DFT results

Formula	Symmetry	Method	Result
BaPd3Pb2	Pmmn	r2SCAN	computed band gap 0.00 eV
Sn2P2Se6	C2/m	optB86b-vdW	computed excess of a free layer's least direct gap over its band gap 0.00 eV; depth of a free layer's highest filled level below the vacuum's 5.12 eV; step in the vacuum level across a free layer 0.00 eV; computed excess of a free layer's band gap over the crystal's 0.56 eV; net moment of a free layer 0 μB per nm²